Computed values

SevenNet-0 (machine-learned potential) gives ScCoNiB2 (space group I-4m2, #119) a heat of formation of -0.62 eV/atom.